Within MACE-MPA-0 (machine-learned potential), ordered Sn0.5Si0.5O2 (space group No. 82) is found to have a cell volume per atom of 19 Å³/atom.

GaVO4 (space group No. 82) was studied in HSE06, where its theoretical energy gap equals 5.3 eV.

Within MS-PBEl, Cr3Si-type Nb3Si (+0.5% uniaxial strain along [110]) is found to have a N(E) within ~0.2 eV of EF of 1.302 states/eV per atom, an E(ε) − E(0) of 0.218 meV atom⁻¹ and a uniaxial stress σ (positive in tension) of 1.000 GPa.

Within r2SCAN, ScTa5 (space group No. 65) (on the lattice of ScMo5) is found to have a N(E) within ~0.2 eV of EF of 1.318 states/eV per atom, a Drude plasma energy ħω_p averaged over directions of 6.420 eV and an orientationally averaged ρλ figure of merit of 5.765 10⁻¹⁶ Ω m².

AuAgF6 (space group No. 148) was studied in r2SCAN (remark: doubtful: two programs disagree under PBEsol), where its theoretical Eg^dir equals 1.064 eV.

Within WC, La3AuGa2 (space group No. 123) (-1.5% biaxial strain in the (001) plane) is found to have a N(E) within ~0.2 eV of EF of 0.986 states/eV per atom.

Within MS-PBEl, Ti6Ga2P (space group No. 189) is found to have a formation energy of -0.7 eV per atom.

Within PBEsol, Mo2IrNi (space group No. 123) (remark: without LO-TO splitting) is found to have a top zone-centre optical mode of 220 cm^-1.

Ra3Sr3SO5 (space group Cm) was studied in PBEsol, where its ω_max(Γ) of the simulation cell equals 378.1 cm^-1 and its mixing energy relative to RaSrS2 and RaSrO2 in the R-3m structure equals 48.37 meV atom⁻¹.

LaCu4In (space group No. 216) was studied in HSE06 (remark: doubtful: it includes the strain energy of another functional's geometry), where its formation energy equals -0.3 eV per atom.

Within PET-MAD-S 1.6 (machine-learned potential), In2SnBi2 (space group No. 12) (+1% biaxial strain in the (100) plane, other dimensions held) (remark: doubtful: it relaxed to a cell whose proportions differ from the given one's by over 8%) is found to have an E(ε) − E(0) of 1.403 meV atom⁻¹ and a mean in-plane stress σ∥ (positive = tensile) of 0.740 GPa.

Within PBEsol+DMFT, SnNiSb (space group No. 216) is found to have a largest local d moment surviving at long times in the paramagnet of 0.062 μB, a largest instantaneous d-electron local moment of 0.959 μB and an effective mass enhancement of 1.138.